Simulation summary

| compound | case | method | remark | d(B–Ge) at the TS (bond formed) [Å] | transition-state interatomic distance of the B–B bond broken in the reaction [Å] | TS bond length of the shorter of the two B–H bonds that are cleaved [Å] | TS bond length of the longer of the two B–H bonds that are cleaved [Å] | lower bound on the size of the imaginary frequency along the reaction coordinate at the TS [cm-1] |
|---|---|---|---|---|---|---|---|---|
| clean Ge(111)-2×2 adatom surface | reaction B2H6(g) → BH3* + BH3(g) (dissociative adsorption; one BH3 stays on the Ge rest atom) at an adatom and the nearest rest atom (bare Ge and bare Ge), surface supercell of 1.66 nm² | r²SCAN+rVV10 | the saddle covers only part of the step | 2.43 | 1.89 | 1.31 | 1.69 | 316 |